{"formula": "AlCl3 adsorbed on Si(100)-(2×1), with one NH2 and one H on each dimer, and every NH2 on the same side of the row", "case": "coverage 0.85 per nm², intact", "xc": "RPBE-D3//r2SCAN+rVV10", "remark": "not checked against measurements", "adsorption energy (against half a free Al2Cl6 molecule) [eV]": -1.36}
{"formula": "surface-bound C atom on a slab of RhAl(110) with Al and Rh in the top layer", "case": "most favorable site, 1.3 C atoms nm⁻²", "xc": "r2SCAN+rVV10 on rescaled rev-vdW-DF2 geometries", "remark": "the same calculation in rev-vdW-DF2 missed its lab check on pure metals", "adsorption energy (C taken from gaseous CH4 minus 2 H2, negative if exothermic) [eV]": 3.21}
{"formula": "atomic S on the Ni/Si-terminated NiSi(111) surface", "case": "axes b < a < c, 1.3 S atoms/nm², most stable site", "xc": "r2SCAN+rVV10 on rescaled rev-vdW-DF2 geometries", "remark": "the same calculation in rev-vdW-DF2 missed its lab check on pure metals", "adsorption energy (S taken from gaseous H2S minus H2, negative if exothermic) [eV]": -1.39}
{"formula": "one Ne atom on free-standing graphene with a 21.8° tilt boundary of pentagons and heptagons", "xc": "rev-vdW-DF2 on r2SCAN+rVV10 geometries", "remark": "r2SCAN+rVV10 missed its lab check on the few such cases measured", "adsorption energy (in its physisorption well, negative if bound) [eV]": -0.038}
{"formula": "H/GaP(001)-(2×2)", "case": "reaction As4(g) → As4* (adsorption of a growth species), one H on each dimer, 1.18 nm² cell", "xc": "RPBE//r2SCAN+rVV10", "remark": "not checked against measurements", "adsorption energy (negative if bound) [eV]": 0.30}
{"formula": "AlMe2Cl adsorbed on GaN(10-10), with one OH on each top Ga and one H on each top N", "case": "associative (non-dissociative) adsorption at 1.01 nm⁻²", "xc": "r2SCAN+rVV10", "remark": "not checked against measurements", "adsorption energy (against half a free [AlMe2Cl]2 molecule) [eV]": -1.23}
{"formula": "one Ar atom on free-standing graphene with a 21.8° tilt boundary of pentagons and heptagons", "xc": "r2SCAN+rVV10", "remark": "r2SCAN+rVV10 missed its lab check on the few such cases measured", "adsorption energy (in its physisorption well, negative if bound) [eV]": -0.105}
{"formula": "AlMe3 adsorbed on hydroxylated hexagonal La2O3(0001), with 10.0 OH per nm²", "case": "associative (non-dissociative) adsorption at 0.83 nm⁻²", "xc": "rev-vdW-DF2//r2SCAN+rVV10", "remark": "not checked against measurements; one of several forms of this termination; the surface is metastable, as it has a lower form; a bond of the surface opens", "adsorption energy (against half a free Al2Me6 molecule) [eV]": -1.46}
{"formula": "AlCl3 adsorbed on fluorinated wurtzite ZnO(10-10), with 11.9 F per nm²", "case": "coverage 0.75 per nm², intact", "xc": "r2SCAN+rVV10", "remark": "not checked against measurements; the surface is metastable, as it has a lower form; at best metastable, as a reacted form is lower in r2SCAN+rVV10; a bond of the surface opens", "adsorption energy (against half a free Al2Cl6 molecule) [eV]": -1.68}
{"formula": "atomic P on the Si-terminated tetragonal MoSi2(112) surface", "case": "most favorable site, 1.2 P atoms nm⁻²", "xc": "rev-vdW-DF2", "remark": "this method missed its lab check on pure metals", "adsorption energy (P taken from gaseous PH3 minus 3/2 H2, negative if exothermic) [eV]": -1.07}
{"formula": "adsorbed AlCl3 on rutile GeO2(110) after fluorination to 5.6 terminal plus 5.6 bridging F per nm²", "case": "associative (non-dissociative) adsorption at 0.93 nm⁻²", "xc": "HSE06-D3//r2SCAN+rVV10", "remark": "not checked against measurements; the gap nearly closes, so it's sensitive to the cell and method; depends on the slab's thickness; at best metastable, as a reacted form is lower in r2SCAN+rVV10", "adsorption energy (against half a free Al2Cl6 molecule) [eV]": -0.29}
{"formula": "AlMe3 adsorbed on 4H-SiC(0001), with one OH on each top Si atom", "case": "coverage 1.02 per nm², intact", "xc": "r2SCAN+rVV10", "remark": "not checked against measurements; an idealized termination", "adsorption energy (against half a free Al2Me6 molecule) [eV]": -0.27}